Calculated properties

r²SCAN run on Sr2SnO3F2 (P4/nmm) finished: ρ = 5.183 g/cc, nearest-neighbor distance averaged over all atoms = 2.226 Å, cell length a = 3.820 Å, unit cell dimension c = 16.69 Å, average distance from the Sn site to its 5 nearest neighbors = 2.017 Å
Tersoff (force field) run on ordered Ge0.75Si0.25 (R3m), +2% isotropic strain within the (0001) plane finished: strain energy = 10.13 meV/atom, mean biaxial stress (tension positive) = 3.585 GPa
r²SCAN run on CV2 (P-3m1) finished: average DOS within approximately ±0.2 eV of the Fermi level = 0.417 states/eV per atom
MS1 run on ZrGe5N8 (R-3m) finished: heat of formation = -0.11 eV per atom
PBEsol run on SrAgPt2Sn (I-4m2) finished: intrinsic resistivity at 300 K = 17.4 μΩ cm
WC run on NaRhBr6 (R-3) finished: cell volume per atom = 26.5 Å³ per atom
PBEsol run on LaYO2H2 (P-4m2), (2,2) superlattice finished: heat of formation = -2.31 eV per atom
r²SCAN run on cristobalite-type PNO (I212121) finished: VRH shear modulus G = 60.61 GPa, Young's modulus (Voigt–Reuss–Hill average) = 134.9 GPa, polycrystalline Poisson's ratio ν (Hill average) = 0.113, isotropic aggregate V_P = 7.140 km/s, aggregate shear-wave velocity V_S = 4.716 km/s
r²SCAN run on ScAl2B6 (P6/mmm) finished: ρ = 3.380 g/cc, nearest-neighbor distance averaged over all atoms = 1.964 Å, cell length a = 5.265 Å, unit cell dimension c = 3.352 Å, average distance from the Sc site to its 12 nearest neighbors = 2.435 Å
HSE06 run on ScZrRhCu (F-43m), +0.75% isotropic strain within the (001) plane finished: theoretical bandgap energy = 0.00 eV
HSE06 run on Ga3PAsN (Imm2) finished: theoretical smallest direct gap = 0.643 eV
HSE06 run on Ba3Lu2O7 (I4/mmm), +1% isotropic strain within the (110) plane finished: average DOS within approximately ±0.4 eV of the Fermi level = 0.712 states/eV per atom, strain energy = 1.864 meV/atom, mean biaxial stress (tension positive) = 1.645 GPa
r²SCAN run on TiRh3 (Pm-3m), -3% uniaxial strain along [001] finished: average DOS within approximately ±0.2 eV of the Fermi level = 0.871 states/eV per atom, average v_F = 4.240 10⁵ m/s, strain energy = 10.25 meV/atom, uniaxial stress (tension positive) = -7.814 GPa
r²SCAN run on Ta3WAs4 (C2) finished: heat of formation = -0.44 eV per atom
mBJ run on SrPb3O4 (Pm) finished: conduction-band effective mass = 0.41 m_0
SevenNet-0 (machine-learned potential) run on CaCu2SiSe4 (I-42m) (remark: doubtful: it relaxed to a cell whose proportions differ from the given one's by over 8%) finished: C11 = 90.52 GPa, C12 = 56.97 GPa, C13 = 44.15 GPa, C33 = 38.76 GPa, C44 = 15.40 GPa